Calculated properties

| crystal | space group | system | method | result |
|---|---|---|---|---|
| tetragonal MnFePd<sub>3</sub>Ni<sub>3</sub> | P-4m2, No. 115 | - | PBEsol | lattice constant a 3.673 Å; lattice constant c 7.420 Å; density 10.06 g/cm³; mean distance to the nearest neighbour 2.582 Å |
| Na3OCl | Pm-3m | -2% biaxial strain in the (111) plane | TASK | theoretical band gap 4.8 eV |